{"compound": "a-GaZnO (Ga:Zn = 2:1)", "system": "Ga atom (with a share of the trapped electrons; neighbours O at 1.87, 1.89 and 1.90 Å; nearest metal Ga at 2.63 Å; 1.45 Å from the defect) at an O vacancy (charge 0; the missing O was bonded to 3 Ga; nearest metals Ga at 1.4 Å, Ga at 1.6 Å, Ga at 2.0 Å, Zn at 3.4 Å and Ga at 3.5 Å)", "method": "LAK on r2SCAN geometries", "remark": "such values missed their lab check; a learned potential made the glass; the sign means little, as η is near 1", "quadrupole coupling C_Q of ⁷¹Ga [MHz]": -14.6, "field-gradient asymmetry η": 0.86}
{"compound": "In-Ga-Zn oxide (amorphous, 2:3:1 metal atomic ratio)", "system": "Ga atom (neighbours O at 1.79, 1.81 and 1.90 Å; H at 1.69 Å; nearest metal Ga at 3.11 Å; 1.69 Å from the defect) at an O vacancy holding two H (charge +2; as one H on metal and a hydroxyl; the missing O was bonded to 2 In and 1 Ga; nearest metals Ga at 1.8 Å, In at 2.1 Å, In at 2.5 Å, Ga at 2.9 Å and Zn at 3.1 Å)", "method": "r2SCAN meta-GGA", "remark": "such values missed their lab check; a learned potential made the glass; the sign means little, as η is near 1", "quadrupole coupling C_Q of ⁷¹Ga [MHz]": -24.4, "field-gradient asymmetry η": 1}
{"compound": "amorphous In-Ga-Zn oxide (In:Ga:Zn = 1:4:1)", "system": "Ga atom (bonded to 5 O; 3.48 Å from the defect) at an O vacancy holding one H (charge +1; as H on metal; the missing O was bonded to 3 Ga and 1 Zn; nearest metals Ga at 1.8 Å, Ga at 2.0 Å, Ga at 2.4 Å, Zn at 2.6 Å and Ga at 3.6 Å)", "method": "HSE06 on r2SCAN geometries", "remark": "such values missed their lab check; a learned potential made the glass", "quadrupole coupling C_Q of ⁷¹Ga [MHz]": 15.9}
{"compound": "a-InGaO (In:Ga = 1:5)", "system": "Ga atom (neighbours O at 1.84, 1.85 and 1.88 Å; H at 1.66 Å; nearest metal Ga at 3.10 Å; 1.66 Å from the defect) at an O vacancy holding one H (charge +1; as H on metal; the missing O was bonded to 3 Ga; nearest metals Ga at 1.7 Å, Ga at 2.1 Å, Ga at 2.2 Å, Ga at 3.4 Å and Ga at 3.6 Å)", "method": "r2SCAN meta-GGA", "remark": "such values missed their lab check; a learned potential made the glass; the structure isn't a minimum in HSE06", "quadrupole coupling C_Q of ⁷¹Ga [MHz]": -16.3, "field-gradient asymmetry η": 0.68}